We ran BLYP+D3 on Cd2Hg4Se5S (space group P1) (remark: doubtful: it includes the strain energy of another functional's geometry) and found that its ΔH_mix relative to CdHg2Se3 (Cc) and CdHg2S3 (Cc) is 1.623 meV per atom.